Formula; Symmetry; System; Theory; Remark; Result
interstitial H in amorphous In-Zn-O with an In/Zn atomic ratio of 1/2; -; 156-atom sample no. 1; r²SCAN + transition-state theory; "a learned potential made the glass; the activation energy is too high, to judge by measurements"; "log10 diffusion coefficient (cm²/s) of the defect with charge +1 at T = 100 °C -16.6; log10 diffusion coefficient (cm²/s) of the defect with charge +1 at T = 200 °C -13.4; log10 diffusion coefficient (cm²/s) of the defect with charge +1 at T = 300 °C -11.3; log10 diffusion coefficient (cm²/s) of the defect with charge +1 at T = 400 °C -9.8"
gaseous RuOBr2; -; name: dibromooxoruthenium; B2GP-PLYP-D3(BJ)//ωB97X-D3(BJ); not checked against measurements; vertical electron detachment energy of the anion 3.05 eV
amorphous InGaZnO_x (In/Ga/Zn molar ratio 2/1/1); -; "Zn atom (bonded to 4 O; 3.14 Å from the defect) at an O vacancy holding two H (charge 0; as two H on metals; the missing O was bonded to 2 In and 2 Zn; nearest metals Zn at 2.0 Å, In at 2.1 Å, In at 2.2 Å, Zn at 2.5 Å and Zn at 3.4 Å)"; DFT-r2SCAN; "such values missed their lab check; a learned potential made the glass"; "QCC C_Q for Zn-67 -15.5 MHz; η_Q 0.18"
zinc blende aluminum phosphide; -; antimony substituting for phosphorus, neutral, 1e20 defects/cm³; r²SCAN + T-matrix and Boltzmann transport; this method missed its lab check; "κ_lat at 300 K with the defects modeled as pure mass disorder 47.0 W/m-K; κ_L (300 K, defect IFC perturbation only) 87.4 W/m-K"
cubic lithium aluminide; Fd-3m; V_Li-V_Al divacancy; RPBE; "not checked against measurements; its lowest form is 2 × Li vacancy plus Li on Al's site"; complex binding energy for 2 × Li vacancy and Li on Al's site (positive = bound) -0.21 eV
a-InGaZnO4 model prepared by cooling at 270 K/ps; -; "Ga atom (neighbours O at 1.81, 1.89, 1.95 and 2.17 Å; H at 1.58 Å; nearest metal Zn at 2.88 Å; 1.58 Å from the defect) at interstitial H (charge -1; as H on metal; nearest metals Ga at 1.6 Å, Ga at 2.2 Å, In at 2.2 Å, Ga at 2.8 Å and Zn at 3.0 Å)"; r²SCAN ΔSCF; "not checked against measurements; a learned potential made the glass; usually not the lowest form at this charge; without the cell's charged background, about 0.2 eV higher per unit of positive charge"; Ga 2p chemical shift in binding energy, referenced to the average of all Ga sites in the defect-free film -0.33 eV
clean W(110) surface; -; "MoCl5 adsorbed on a full inhibitor layer of pyridine (bound by pyridine → C5H4N* + ½ H2; 4.7 per nm²), 1.48 nm² cell, gas at 10 Pa"; transition-state theory on rev-vdW-DF2//r²SCAN+rVV10; "not checked against measurements; each molecule is taken to wait as the bound ion; the adsorbed precursor is ionized, so this holds only at about one per cell; with estimated vibrations"; log10 of the equilibrium fractional coverage by the intact molecule at 400 °C, ignoring reactions -0.6
breakup of the free negative ion TaClBr⁻ into TaBr and Cl⁻ fragments; -; -; ωB97M-V//ωB97X-D3(BJ); "not checked against measurements; includes a large, rough spin-orbit shift; a ground state's spin is unsure"; dissociation energy (T = 0 K) 3.10 eV